r2SCAN+rVV10//rev-vdW-DF2 predicts that Ru(chd)(CO)3 adsorbed on Ru(10-15) precovered with 11.8 H per nm² (1.69 nm² cell, chd: 1,3-cyclohexadiene) (remark: the same calculation in rev-vdW-DF2 missed its lab check on clean surfaces; an adsorbed state may be short-lived; it may split as it lands; it binds differently on the clean surface) has a change in adsorption energy from the clean surface (positive if weaker) of 2.18 eV. RPBE//rev-vdW-DF2 gives adsorbed SiHCl3 on Si-terminated TaSi2(10-12) carrying 7.9 pre-adsorbed Cl per nm² (periodic surface cell of 1.53 square nanometres) (remark: the same calculation in rev-vdW-DF2 missed its lab check on clean surfaces; the surface itself rearranges; the layer rearranges into a lower form than its reference; an adsorbed state may be short-lived; may include a further rebuilding of the surface; the clean surface was searched harder than the layer) a change in adsorption energy from the clean surface (positive if weaker) of -0.02 eV.